Simulation summary

Within PBEsol, the (111) surface plane of Ba$_{2}$Sr$_{6}$Au intermetallic in Fm-3m, #225 (7.0-Å-thick slab) is found to have a surface formation energy of 0.33 J m-2.
The (10-10) surface plane of magnesium copper phosphide (MgCuP) in P-62m, #189 (10.9-Å-thick slab) was studied in BEEF-vdW (remark: doubtful), where its electron work function equals 3.28 eV.
L12 Co$_{3}$V was studied in LDA (VWN), where its average DOS within approximately ±0.4 eV of the Fermi level equals 1.019 states/eV per atom.
A neutral Ti-site vacancy (site 4 of 4) in Ti$_{3}$Ru$_{2}$ intermetallic in P4/mmm, #123 (40-atom simulation cell, Ru-rich chemical potentials) was studied in PET-OMAD-S (machine-learned potential), where its defect formation enthalpy ΔH$_{f}$ equals 1.77 eV.